Simulation summary

ScZrPt2 (Cmcm) | DFT (r2SCAN) | Zr quadrupolar coupling constant C_Q (absolute value) 5.75 MHz | frequency of the uppermost Zr NQR line 1.54 MHz
TlMgNpBr6 (P-31c) | r2SCAN+rVV10 | magnetization M 0.44 μB per atom
Ga2Pt2PdAc (P-3m1) | DFT (r2SCAN) | interband contribution to ε_2 at 0.5 eV 77 | interband contribution to ε_2 at 0.75 eV 53 | interband contribution to ε_2 at 1 eV 37 | interband contribution to ε_2 at 1.25 eV 26 | interband contribution to ε_2 at 1.5 eV 21 | interband contribution to ε_2 at 2 eV 15
AgMg4Sc3 (P4/mmm) | DFT (r2SCAN) | volume per atom 21.9 Å^3/atom
CrIrF6 (R-3) | r2SCAN+U | elastic constant C15 -11.1 GPa
Mo2Dy2O7 (I41/a) | r2SCAN+U | average spin moment per Mo atom including induced moments 2 μ_B
ordered Ta0.2Nb0.8Rh (P4/mmm) | DFT (r2SCAN) | DOS at the Fermi level 0.78 per eV per atom
Pt3PdSc4 (P4/mmm) | DFT (r2SCAN) | interband contribution to ε_2 at 0.5 eV 33 | interband contribution to ε_2 at 0.75 eV 12 | interband contribution to ε_2 at 1 eV 9.6 | interband contribution to ε_2 at 1.25 eV 9.4 | interband contribution to ε_2 at 1.5 eV 7.4 | interband contribution to ε_2 at 2 eV 6.0
RhSrO2 (Cmcm) | DFT (r2SCAN) | logarithmic volume derivative of the magnetic moment 0.18 | bulk modulus under hydrostatic loading 90.1 GPa
PbBa4O5 (I4) | DFT (r2SCAN) | basal-plane hole effective mass 17 m_e | c-axis hole effective mass 0.75 m_e
Gd3SiI3 (I4132) | r2SCAN+rVV10 | DOS at the Fermi level 0.35 per eV per atom
PuTm2Rb2S6 (C2/m) | r2SCAN+rVV10 | volume per atom 28.5 Å^3/atom
V3As2O9 (P4bm) | hybrid DFT (HSE06) | max. abs. magnetic moment per V atom (within atomic spheres) 0.72 μ_B | max. abs. magnetic moment per O atom (within atomic spheres) 0.11 μ_B
Ce2CsS6 (Amm2) | r2SCAN+rVV10 | logarithmic volume derivative of the magnetic moment 0.33 | bulk modulus under hydrostatic loading 37.3 GPa
CeAsS (Pnma) | hybrid DFT (HSE06) | calculated band gap 0.00 eV
AuFeZr2 (P4/mmm) | DFT (r2SCAN) | reflectance at 450 nm 46 % | reflectance at 550 nm 48 % | reflectance at 633 nm 48 % | reflectance at 650 nm 48 %